Calculated properties

compound	space group	method	E_f [eV atom⁻¹]	experiment
AgBiO₂	P2₁/m	DFT-r2SCAN	-0.85	-
K₄NaNb₃O₁₀	Cm	DFT-r2SCAN	-2.51	-
NaHg	Pmma	DFT-PBEsol	-0.24	NaHg (Cmcm): formation enthalpy -45.2 kJ/mol (298 K)
CoAlSi	F4̄3m	DFT-r2SCAN	-0.33	-
Na₂MgGeO₄	Pc	DFT-r2SCAN	-2.21	-
P2O3S2	P321	r2SCAN+rVV10	-1.34	-
Co3RhP8	P1	DFT-r2SCAN	-0.55	-
LaAlSn₂	Cmcm	DFT-r2SCAN	-0.47	-
Na₂SO₄·H₂O	Pmn2₁	DFT-PBEsol	-1.62	-
NaCaSb	F4̄3m	DFT-r2SCAN	-0.96	-
Ni(OH)2	P-3m1	DFT-r2SCAN	-1.10	formation enthalpy -128.6 kcal/mol (C6 type, 298 K)
Zn₂GaSbSe₂	P3m1	r2SCAN+rVV10	-0.56	-
AgI₃	R3̄m	r2SCAN+rVV10	-0.10	-
YGe2	P6/mmm	DFT-PBE	-0.50	-
Hg2SnF3	R-3m	r2SCAN+rVV10	-1.56	-
Na2CS3	C2/c	r2SCAN+rVV10	-0.50	-